Simulation summary

RPBE predicts that Rh(111)/Ru(0001) (coherent interface, interfacial solute: B) (solute coverage 1 atom per 0.75 nm², 1:1 coincidence cell, 0° rotation, Ru strained -0.6% and -0.6%) (remark: the same calculation in r2SCAN missed its lab check; an idealized interface, with no sites tried inside the Ru; the conductor would break within itself first) has a Rice-Wang change in cleavage work per impurity atom (negative when embrittling), impurity left on the Rh side of the cleaved interface of -0.17 eV.
r2SCAN+rVV10 gives B(NMe2)3 adsorbed on α-cristobalite SiO2(101) with 4.9 single silanols per nm² (non-dissociative adsorption, θ = 0.61 nm⁻²) an E_def(surface) of 0.24 eV, an energy cost of distorting the adsorbate from its free geometry to its adsorbed geometry of 0.13 eV, an interaction energy between the deformed adsorbate and the deformed surface of -1.21 eV and a ΔEc,nl on adsorption (nonlocal dispersion term) of -0.41 eV.
RPBE//rev-vdW-DF2 gives NH2NH adsorbed on Mo(110) with a precoverage of 1.7 (CH3)3CN nm⁻² (periodic surface cell of 1.75 square nanometres) (remark: the same calculation in rev-vdW-DF2 missed its lab check on clean surfaces) a ΔE_form (ref. NH3(g) and H2(g)) of 0.65 eV.
r2SCAN-D4//ωB97X-D3(BJ) gives the gas-phase dissociative electron attachment e⁻ + NbCl4(NHMe) → NbCl4⁻ + NHMe (remark: not checked against measurements) a thermochemical threshold Eth(0 K) of 0.19 eV.